Calculated properties

According to HISS, interstitial O near the interface of Al2O3 on Si(001) (0.7 Å into the Si from interface 2, the lower (001) face of Si against Al2O3, bonded to 2 Si at charge 0) (remark: one site in one model; shallow levels aren't counted) has a stable charge across the gap of Si of 0.00 e.
At the DFT (r2SCAN) level, a regular Si-Si bond with added H and Cl near the interface of Si4O5N2 on Si(001) (1.0 Å into the Si from interface 1) (remark: one site in one model; shallow levels aren't counted; the defect moves or rebonds away from this site) shows a stable charge across the gap of Si of 0.00 e.
According to TASK, Si on Hf's site near the interface of HfO2/SiO2 on Si(001) (a-HfO2 region, 1.9 Å from interface 3 (second interface of SiO2 with HfO2), 6-fold coordinated to O) (remark: one site in one model; shallow levels aren't counted) has a stable charge across the gap of Si of 0.00 e.
According to HISS, the Si dangling bond backed by Si_2O, with added NH2, in the interface region of HfO2 on a Si(001) substrate (bottom interface Si(001)/HfO2, no. 2, 0.6 Å on the Si side) (remark: one site in one model; shallow levels aren't counted; a lower structure may be missing; the passivant also bonds to other atoms; its depth differs with its charge) has a stable charge across the gap of Si of 0.00 e.
At the TASK level, V_O close to the interface in SiO2/Si(001) model 3 (at a depth of 0.3 Å in the Si from interface 1) (remark: one site in one model; shallow levels aren't counted) shows a stable charge across the gap of Si of 0.00 e.
At the hybrid DFT (HSE06) level, near-interface V_O in an Al2O3/SiO2/Si(001) heterostructure (1.4 Å from the lower Si(001) interface (interface 4) into the amorphous SiO2, bonded to 2 Si atoms) (remark: one site in one model; shallow levels aren't counted) shows a stable charge across the gap of Si of 0.00 e.
At the DFT (r2SCAN) level, the H interstitial near the interfaces of a Hf0.5Zr0.5O2/SiO2/Si(001) gate stack (interface 2 (first one between SiO2 and Hf0.5Zr0.5O2), 2.1 Å into a-SiO2, bonded to 1 O (charge +1) or 1 Hf (charge -1)) (remark: one site in one model; shallow levels aren't counted) shows a stable charge across the gap of Si of -1 e.
According to HISS, interstitial H near the interface of Si2N2O on Si(001) (1.0 Å into the Si from interface 1, bonded to 1 Si at charge +1, bonded to 1 Si at charge -1) (remark: one site in one model; shallow levels aren't counted; includes a wider rearrangement of the stack) has a stable charge across the gap of Si of 1 e.
At the TASK level, phosphorus on the silicon site near the Si3N4/silicon(001) interface (at a depth of 9.3 Å in the Si from interface 1) (remark: one site in one model; shallow levels aren't counted) shows a stable charge across the gap of Si of 1 e.